Simulation summary

According to PBEsol, Ga$_2$InAl$_2$As$_5$ in Cm (-1.2% biaxial strain parallel to (010)) (remark: without LO-TO splitting) has a highest zone-center phonon of 362 cm-1.
At the PET-OMAD-S (machine-learned potential) level, CuMoZr$_2$ in Fm$\bar{3}$m (remark: without LO-TO splitting) shows a highest zone-center phonon of 202 cm-1.
According to rev-vdW-DF2, AlB2-type hafnium diboride in P6/mmm (+3% [11$\bar{2}$0] uniaxial strain) (remark: without LO-TO splitting) has a highest zone-center phonon of 789 cm-1.
At the PBEsol level, GaB$_2$N$_2$P in I$\bar{4}$m2 (external pressure of 3 GPa) (remark: without LO-TO splitting) shows a highest zone-center phonon of 938 cm-1.
At the r²SCAN level, SrPt2Ag3 in P6/mmm (remark: without LO-TO splitting) shows a highest zone-center phonon of 225 cm-1.
According to HSE06, NiSi$_2$ (nickel disilicide) in Pnnm (remark: without LO-TO splitting) has a highest zone-center phonon of 439 cm-1.
At the N12 level, SnGaAlMgAs$_4$ in I$\bar{4}$ (remark: without LO-TO splitting) shows a highest zone-center phonon of 336 cm-1.
According to HSE12s, BaMgB2O5 in C2 (-1% biaxial strain in the (100) plane) (remark: without LO-TO splitting) has a highest zone-center phonon of 1432 cm-1.